PBEsol+D3 run on In4NP3(11-20) surface in P3m1, 10.0 Å thick film finished: CBM depth below vacuum = 4.5 eV
GAM run on PtOF2 in Pca21, freestanding sheet, 1L finished: CBM depth below vacuum = 8.3 eV
SOGGA run on Sb2Se3 in P21/m, (010) surface, 6.0 Å film finished: CBM depth below vacuum = 4.6 eV; vs measured: Sb2Se3 (Pnma): electron affinity 4.15 eV
optB88-vdW run on MgTeMoO6 in P21212, freestanding sheet, 1L finished: CBM depth below vacuum = 5.0 eV
MS-PBEl run on WC-type ZrSe in P-6m2, (11-20) surface, 15.9 Å film finished: CBM depth below vacuum = 3.1 eV
HISS run on ScIrO4(001) surface in P21/c, 7.0 Å thick film finished: CBM depth below vacuum = 6.0 eV
r2SCAN+D3(BJ)-ATM run on BaAgBiS3(100) surface in P21/m, 8.2 Å thick film finished: CBM depth below vacuum = 4.7 eV
HSE06 run on Cd3Hg2SeTe4 in R3m, (11-20) surface, 6.8 Å film finished: CBM depth below vacuum = 3.8 eV